First-principles data

- NaKPH in P3m1: HSE06 a 4.974 Å, length of lattice vector c 4.336 Å, density 1.681 g/cm^3, average nearest-neighbor distance 2.181 Å, shortest Na nearest-neighbour distance 2.872 Å, longest center-to-vertex distance in the Na coordination polyhedron 2.872 Å
- BiMnFr in P4/nmm: PBEsol+SOC (remark: doubtful: the gap is so narrow that the bands may be crossed or inverted) calculated minimum direct band gap 0.126 eV